DFT results

Calculations on an In atom (bonded to 4 O; to 5 O without the defect; 2.49 Å from the defect) at an O vacancy (charge +2; the missing O was bonded to 2 In and 1 Ga; nearest metals In at 1.9 Å, In at 2.5 Å, Ga at 2.7 Å, Ga at 3.4 Å and In at 3.8 Å) in amorphous InGaZnO₄ with a low mass density of 4.75 g cm⁻³ with LAK on r2SCAN geometries (remark: such values missed their lab check, which had only other elements; a learned potential made the glass) yield a ¹¹⁵In quadrupole coupling C_Q (eQV_zz/h) of -198 MHz.